First-principles data

Task: estimate the PET-OMat-S (machine-learned potential) result for In1 La1 Se2 (R-3m).
Answer: average volume per atom 32 A^3/atom

Task: estimate the LDA result for Cd1 I1 Li1 Te1 (R3m).
Answer: average volume per atom 32 A^3/atom

Task: estimate the r2SCAN+D3(BJ) result for In2 S1 Y2 (R-3m) (-1% biaxial strain in the (0001) plane).
Answer: average volume per atom 26 A^3/atom

Q: What does r2SCAN give for Al1 Co5 Ta2 (C222)?
A: The average volume per atom is 13 A^3/atom.

Q: What does r2SCAN+rVV10+SOC give for Br6 K2 Th1 (P-31m) (-2% uniaxial strain along [11-20])?
A: The average volume per atom is 39 A^3/atom.

Q: What does vdW-DF2 give for ordered Cs0.5Rb0.5LiS (P4mm)?
A: The average volume per atom is 26 A^3/atom.

Task: estimate the r2SCAN result for Ga1 In1 S1 Se2 (Cc).
Answer: average volume per atom 31 A^3/atom

Q: What does PBEsol+D3 give for F1 K1 Rb2 Te1 (P4/mmm)?
A: The average volume per atom is 31 A^3/atom.

Task: estimate the PET-OMat-S (machine-learned potential) result for ordered SnS0.25Se0.25Te0.5 (R3m).
Answer: average volume per atom 30 A^3/atom

Q: What does PET-OMat-S (machine-learned potential) give for Ba1 Mn2 Sn2 (I4/mmm)?
A: The average volume per atom is 27 A^3/atom.

Q: What does r2SCAN give for Hg3 S1 Te2 (Cc)?
A: The average volume per atom is 32 A^3/atom.

Task: estimate the CHGNet 0.3.0 (machine-learned potential) result for B1 Hf3 N2 (Immm).
Answer: average volume per atom 12 A^3/atom